transition-state theory on PBEsol with r2SCAN+rVV10's prefactor run on lone Ta ad-atom on Mo(110) (remark: the same calculation in r2SCAN+rVV10 missed its lab check on barriers) finished: hopping rate per path in the easiest direction at 25 °C = 1300 s⁻¹, hopping rate per path in the easiest direction at 100 °C = 82000 s⁻¹, hopping rate per path in the easiest direction at 250 °C = 9.6e+06 s⁻¹, hopping rate per path in the easiest direction at 400 °C = 1.3e+08 s⁻¹
transition-state theory on PBEsol run on single Cu adatom on the Cu_0.75Mn_0.25 surface alloy on Cu(111) (alloyed in the top layer only) (remark: not checked against measurements; the added element's arrangement is assumed) finished: hopping rate per path in the easiest direction at 25 °C = 1.2e+08 s⁻¹, hopping rate per path in the easiest direction at 100 °C = 8.4e+08 s⁻¹, hopping rate per path in the easiest direction at 250 °C = 8e+09 s⁻¹, hopping rate per path in the easiest direction at 400 °C = 2.8e+10 s⁻¹
transition-state theory on PBEsol with r2SCAN+rVV10's prefactor run on a single Mo adatom on one layer of pseudomorphic Pd on Ru(0001) (remark: not checked against measurements; functionals disagree on its spin; the added element's arrangement is assumed) finished: hopping rate per path in the easiest direction at 25 °C = 7.9e+09 s⁻¹, hopping rate per path in the easiest direction at 100 °C = 2.2e+10 s⁻¹
transition-state theory on PBEsol run on a single Cu adatom on one layer of pseudomorphic Cu on Ta(110) (remark: not checked against measurements; the adatom is metastable, as it's lower once it enters or rearranges the surface; the adatom is partly embedded, or the surface buckles under it; the added element's arrangement is assumed; the prefactor is assumed, and may be tenfold off; only a scale, as the barrier is under 3 kT) finished: hopping rate per path in the easiest direction at 250 °C = 9.7e+11 s⁻¹, hopping rate per path in the easiest direction at 400 °C = 2.1e+12 s⁻¹